DFT results

When Pd3Zn8 [C2/m, #12] is calculated with DFT-PBEsol, the lowest zone-center optical phonon frequency (negative if imaginary) is 66.75 cm⁻¹. We ran PET-OMat-S (machine-learned potential) on CMoV2 [Cmcm, #63] and found that its lowest zone-center optical phonon frequency (negative if imaginary) is 142.1 cm⁻¹. When AlCo4W [F-43m, #216] is calculated with DFT-PBEsol, the lowest zone-center optical phonon frequency (negative if imaginary) is -86.80 cm⁻¹. When SSr4Te3 [Pm-3m, #221] (+2% uniaxial strain parallel to [001]) is calculated with DFT-PBEsol, the lowest zone-center optical phonon frequency (negative if imaginary) is -40.68 cm⁻¹, the orientationally averaged electronic relative permittivity εr,∞ is 5.884 and the orientationally averaged refractive index in the long-wavelength limit is 2.426. When Ce2FeGe4 [Amm2, #38] is calculated with PET-OMat-S (machine-learned potential), the lowest zone-center optical phonon frequency (negative if imaginary) is 40.43 cm⁻¹. We ran SevenNet-l3i5 (machine-learned potential) on BrF2Rb [R-3m, #166] (remark: doubtful: it relaxed to a cell whose proportions differ from the given one's by over 8%) and found that its lowest zone-center optical phonon frequency (negative if imaginary) is 56.13 cm⁻¹. When Ti5Cu3 [P4/mmm] is calculated with DFT-r2SCAN, the lowest zone-center optical phonon frequency (negative if imaginary) is 84.21 cm⁻¹. We ran DFT-PBEsol on H6MgTi [R-3, #148] and found that its lowest zone-center optical phonon frequency (negative if imaginary) is -1220 cm⁻¹. When HfO6Pb2Sn [P4/mmm, #123] is calculated with MACE-MPA-0 (machine-learned potential), the lowest zone-center optical phonon frequency (negative if imaginary) is -110.9 cm⁻¹. When Cd7Se3Te4 [R3m, #160] is calculated with Stillinger-Weber (force field), the lowest zone-center optical phonon frequency (negative if imaginary) is 24.30 cm⁻¹. We ran DFT-PBEsol on OSc2Y6 [Fm-3m, #225] and found that its lowest zone-center optical phonon frequency (negative if imaginary) is 52.44 cm⁻¹. When In4K4Po3Te [Cm, #8] is calculated with PET-MAD-S 1.6 (machine-learned potential), the lowest zone-center optical phonon frequency (negative if imaginary) is 36.84 cm⁻¹. We ran PBEsol+D3(BJ) on CS2 [Pnma, #62] (pressure: 1 GPa) and found that its lowest zone-center optical phonon frequency (negative if imaginary) is 31.90 cm⁻¹. We ran PET-MAD-S 1.6 (machine-learned potential) on CuF4La [P4/mmm, #123] and found that its lowest zone-center optical phonon frequency (negative if imaginary) is -82.56 cm⁻¹. We ran PET-OMat-S (machine-learned potential) on Mg2MnSc2 [I4/mmm, #139] and found that its lowest zone-center optical phonon frequency (negative if imaginary) is 118.0 cm⁻¹. When LaCuAuGe2 [I-4m2] is calculated with DFT-HSE06, the lowest zone-center optical phonon frequency (negative if imaginary) is 39.77 cm⁻¹. When As2Bi3Ga3In2 [Imm2, #44] is calculated with SevenNet-0 (machine-learned potential), the lowest zone-center optical phonon frequency (negative if imaginary) is 28.21 cm⁻¹. When Ag5Ta [P4/mmm, #123] is calculated with EAM (force field), the lowest zone-center optical phonon frequency (negative if imaginary) is 42.05 cm⁻¹. When CoH6Rb3 [Fm-3m, #225] is calculated with DFT-r2SCAN, the lowest zone-center optical phonon frequency (negative if imaginary) is 81.90 cm⁻¹. When AlFe3U2 [P63/mmc, #194] is calculated with SevenNet-0 (machine-learned potential) (remark: doubtful: it relaxed to a cell whose proportions differ from the given one's by over 8%), the lowest zone-center optical phonon frequency (negative if imaginary) is 49.85 cm⁻¹. We ran SevenNet-0 (machine-learned potential) on Fe3Pt2PdNi6 [Pmm2] and found that its lowest zone-center optical phonon frequency (negative if imaginary) is 60.26 cm⁻¹. We ran MACE-MPA-0 (machine-learned potential) on YCo2NiGa4 [R-3m] and found that its lowest zone-center optical phonon frequency (negative if imaginary) is 88.55 cm⁻¹. When AgCuIn2Ni2 [P3m1, #156] is calculated with MACE-MPA-0 (machine-learned potential), the lowest zone-center optical phonon frequency (negative if imaginary) is 74.50 cm⁻¹. We ran MACE-MPA-0 (machine-learned potential) on AgAlTiO4 [I-4] and found that its lowest zone-center optical phonon frequency (negative if imaginary) is 22.74 cm⁻¹. When Hf2CoRh [P4/mmm] is calculated with PET-OMat-S (machine-learned potential), the lowest zone-center optical phonon frequency (negative if imaginary) is 78.11 cm⁻¹. We ran DFT-HSE06 on CoIn2 [Fm-3m, #225] (remark: doubtful: a missing or small moment may come from starting with too little spin, or none) and found that its lowest zone-center optical phonon frequency (negative if imaginary) is 148.9 cm⁻¹. We ran PET-MAD-S 1.6 (machine-learned potential) on Ba2Au3Sn4As [P-4m2] and found that its lowest zone-center optical phonon frequency (negative if imaginary) is 37.97 cm⁻¹. When Au3Pt4Sn [I4/mmm, #139] is calculated with DFT-PBEsol, the lowest zone-center optical phonon frequency (negative if imaginary) is 73.52 cm⁻¹. When TaCu2 [I4/mmm] is calculated with EAM (force field), the lowest zone-center optical phonon frequency (negative if imaginary) is 133.4 cm⁻¹. We ran DFT-r2SCAN on AlNiPtRu [F-43m, #216] and found that its lowest zone-center optical phonon frequency (negative if imaginary) is 138.6 cm⁻¹. We ran DFT-r2SCAN on GaMgNi [I4mm, #107] and found that its lowest zone-center optical phonon frequency (negative if imaginary) is 172.8 cm⁻¹. We ran SevenNet-0 (machine-learned potential) on MgPbSe3Sn [P21/m, #11] and found that its lowest zone-center optical phonon frequency (negative if imaginary) is 23.70 cm⁻¹.